C49 ZrSi2 by HSE06 => average DOS within approximately ±0.2 eV of the Fermi level 0.211 states/eV per atom
ordered Ta0.5Nb0.5S2 (R3m) by LDA => average DOS within approximately ±0.2 eV of the Fermi level 0.566 states/eV per atom
RbPbTe2 (I4/mcm) by MS1 => average DOS within approximately ±0.2 eV of the Fermi level 0.371 states/eV per atom
MgHf4N5 (Immm) by PBEsol => average DOS within approximately ±0.2 eV of the Fermi level 0.216 states/eV per atom, Hill shear modulus 180.0 GPa, isotropic Young's modulus in the Voigt–Reuss–Hill (VRH) scheme 436.9 GPa, VRH Poisson's ratio 0.214, polycrystalline longitudinal sound velocity 6.428 km/s, transverse sound velocity vt of the polycrystalline aggregate 3.878 km/s
AuZnAs (P6_3mc) by r2SCAN => average DOS within approximately ±0.2 eV of the Fermi level 0.130 states/eV per atom, elastic stiffness constant C11 129.1 GPa, elastic stiffness constant C12 136.0 GPa, elastic stiffness constant C13 45.19 GPa, elastic stiffness constant C33 76.15 GPa, elastic stiffness constant C44 17.09 GPa
MnPt7Si2 (I4/mmm) by SCAN => average DOS within approximately ±0.2 eV of the Fermi level 0.418 states/eV per atom, spin polarization near EF 0.26 %, highest spin moment of any atom 4.088 μB
Ba3Al2In4 (C2/m), on the lattice of Sr3Al2In4 by HSE06 => average DOS within approximately ±0.2 eV of the Fermi level 0.351 states/eV per atom
AsTe (Fm-3m), +2.4% [001]/[110] shear strain by PBEsol => average DOS within approximately ±0.2 eV of the Fermi level 0.497 states/eV per atom, Fermi velocity averaged over the Fermi surface 15.71 10⁵ m/s
Ni3AgSn2Bi (Cm) by r2SCAN => average DOS within approximately ±0.2 eV of the Fermi level 0.505 states/eV per atom
Ni3Pb4 (R-3m) by mBEEF => average DOS within approximately ±0.2 eV of the Fermi level 0.508 states/eV per atom
GdSc2ZnN (P4/mmm), under 2.5 GPa pressure by PBEsol+SOC => average DOS within approximately ±0.2 eV of the Fermi level 0.779 states/eV per atom, highest spin moment of any atom 6.823 μB, maximum on-site orbital magnetic moment (absolute value) 0.016 μB
LaSb (P4/mmm) by r2SCAN (remark: doubtful) => average DOS within approximately ±0.2 eV of the Fermi level 0.408 states/eV per atom, Fermi velocity averaged over the Fermi surface 3.580 10⁵ m/s